crystal, symmetry, system, method, remark, result
CoCuSb, F-43m, -, r²SCAN, -, density of states within about 0.2 eV of the Fermi level 0.876 states/eV per atom; mean Fermi velocity 4.644 10⁵ m/s; elastic constant C11 117.0 GPa; elastic constant C12 121.6 GPa; elastic constant C44 16.43 GPa
PtV₂Te₆ (platinum vanadium telluride), C2/m, -, r²SCAN+D3(BJ), -, volume 24.7 Å³ per atom
Bi3SbSeTe5, R3m, at 1 GPa, rev-vdW-DF2, -, calculated band gap 0.19 eV
RuCo₂Ni₂Si₁₀ (ruthenium cobalt nickel silicide), R3m, -, SevenNet-l3i5 (machine-learned potential), without LO-TO splitting, highest zone-center phonon 439 cm⁻¹
C8H18N2Te4, C2/m, -, HSE06+D3, -, calculated smallest direct gap 1.817 eV
RuCo₃GeSi₃, R3, "-3% biaxial strain parallel to (0001), zero out-of-plane strain", r²SCAN, -, magnetic moment 0.14 μB per atom
VMnIrRh, Pmmm, +4.5% biaxial strain in the (001) plane, r²SCAN, doubtful, volume 14.1 Å³ per atom
HfNbS₄ (hafnium niobium sulfide), P2/m, -, r²SCAN+D3(BJ), -, density 5.349 g/cm³; mean distance to the nearest neighbour 2.491 Å; lattice constant a 5.868 Å; lattice constant b 3.481 Å; lattice constant c 6.074 Å; β of the conventional cell 90.35 °
KLaCl₄ (potassium lanthanum chloride), P4/mmm, -, BEEF-vdW, -, formation energy -2.43 eV per atom
Rh-Pd compound RhPd, I4₁/amd, +3% [001] uniaxial strain, GGA-PBEsol, -, volume 14.1 Å³ per atom
Sr4CaTe5, R-3m, -, r²SCAN, -, density 4.651 g/cm³; mean distance to the nearest neighbour 3.313 Å; lattice constant a 4.700 Å; lattice constant c 57.59 Å; mean distance from the Sr site to its 6 nearest neighbours 3.345 Å
Li3La3Pd2PtSi3, Imm2, on the lattice of Li3Sc3Pd2PtSi3, r²SCAN, doubtful, electron effective mass 0.63 electron masses